{"formula": "InGaZnO4 (amorphous, low density, 4.75 g/cm³)", "case": "O atom (neighbours In at 2.11 Å (which has 5 O), In at 2.14 Å (6 O), In at 2.17 Å (5 O), In at 2.23 Å (5 O)), quenched structure 3 without defects, reorganized into a lower-energy form, spectrum broadened by 1 eV, energy scale aligned using the measured ZnO peak", "xc": "r2SCAN with a full core hole", "remark": "such values missed their lab check; a learned potential made the glass", "O K-edge absorption threshold (taken at a cross-section of 0.25 Mb) [eV]": 531.57, "absorption-weighted mean photon energy ⟨E⟩ at the O K edge from 528 to 548 eV [eV]": 538.48, "E_peak (O K-edge XAS, peak 1 of 2) [eV]": 533.0, "E_peak (O K-edge XAS, 2nd of 2 peaks) [eV]": 539.2}